{"formula": "KCuZnTe2", "sg": "Pnma", "xc": "r²SCAN", "magnetic moment [μB per atom]": 0.00}
{"formula": "Cr3AlC2 MAX phase", "sg": "P63/mmc", "xc": "PBEsol", "magnetic moment [μB per atom]": 0.20}
{"formula": "HfSeI", "sg": "Pmmn", "xc": "r²SCAN", "magnetic moment [μB per atom]": 0.00}
{"formula": "KAu", "sg": "Pm-3m", "xc": "r²SCAN", "magnetic moment [μB per atom]": 0.00}
{"formula": "PbO2", "sg": "Pnma", "xc": "r²SCAN", "magnetic moment [μB per atom]": 0.00}
{"formula": "barite-type BaSeO4", "xc": "r²SCAN+rVV10", "magnetic moment [μB per atom]": 0.00}
{"formula": "Zr7GeV16O56", "sg": "R-3", "xc": "PBE0", "magnetic moment [μB per atom]": 0.00}
{"formula": "Zr2BS", "sg": "R-3m", "xc": "r²SCAN+rVV10", "magnetic moment [μB per atom]": 0.00}
{"formula": "AgBi2", "sg": "P31m", "xc": "r²SCAN+D4", "magnetic moment [μB per atom]": 0.00}
{"formula": "Ga4Al2O9", "sg": "C2/m", "xc": "r²SCAN", "magnetic moment [μB per atom]": 0.00}
{"formula": "La3GaBr3", "sg": "Pm-3m", "xc": "r²SCAN+rVV10", "magnetic moment [μB per atom]": 0.00}
{"formula": "Cu2CdSiSe4", "sg": "I-42m", "xc": "r²SCAN+rVV10", "magnetic moment [μB per atom]": 0.00}
{"formula": "VBe4", "sg": "I4/mmm", "xc": "r²SCAN", "magnetic moment [μB per atom]": 0.00}
{"formula": "AgAuTeS3", "sg": "P21/c", "xc": "r²SCAN", "magnetic moment [μB per atom]": 0.00}
{"formula": "Fe3GaAl2", "sg": "P4/mmm", "xc": "r²SCAN", "magnetic moment [μB per atom]": 0.00}
{"formula": "Nb2Al3", "sg": "I4/mmm", "xc": "r²SCAN", "remark": "the magnetic order is undecided", "magnetic moment [μB per atom]": 0.07}
{"formula": "Sc2S", "sg": "P-3m1", "xc": "r²SCAN+rVV10", "magnetic moment [μB per atom]": 0.00}
{"formula": "PtIn", "sg": "P6/mmm", "xc": "r²SCAN+rVV10", "magnetic moment [μB per atom]": 0.00}
{"formula": "Sc2Fe3Os", "sg": "P63/mmc", "xc": "r²SCAN", "magnetic moment [μB per atom]": 1.02}
{"formula": "HfPtSi", "sg": "F-43m", "xc": "r²SCAN", "magnetic moment [μB per atom]": 0.00}
{"formula": "ordered Ga1.75Al0.25Se5", "sg": "Cm", "xc": "rev-vdW-DF2", "magnetic moment [μB per atom]": 0.00}
{"formula": "RaCu", "sg": "P63/mmc", "xc": "r²SCAN+rVV10", "magnetic moment [μB per atom]": 0.00}
{"formula": "LiCuIn2Te4", "sg": "I-4", "xc": "r²SCAN+rVV10", "magnetic moment [μB per atom]": 0.00}
{"formula": "Hf3Te4", "sg": "P63/m", "xc": "r²SCAN+rVV10", "magnetic moment [μB per atom]": 0.00}